Simulation summary

Task: estimate the HSE06 result for hexagonal Zr6FeBi2 (P-62m, #189).
Answer: average volume per atom 21.8 Å^3/atom